When a 2D sheet of NbSnS4 (P2/m) (number of layers: 1) is calculated with GGA-PBE (remark: doubtful: it includes the strain energy of another functional's geometry), the enthalpy of formation is -0.6 eV per atom.